First-principles data

Formula & Space group & System & Functional & Result \\
\hline
Hf$_{2}$TaWC$_{3}$ & R3m & - & DFT (PBE) & density of states within about 0.4 eV of the Fermi level 0.465 states/eV per atom \\
CdSn2O3 & C2/m & Cl substituting for O (next to 1 Cd and 3 Sn), 1 in 18 & r²SCAN+D3(BJ) & lattice constant a 10.08 Å; lattice constant b 5.499 Å; lattice constant c 8.756 Å; mean distance from the doped site to its 4 nearest neighbours 2.830 Å; change in volume per atom 3.624 % \\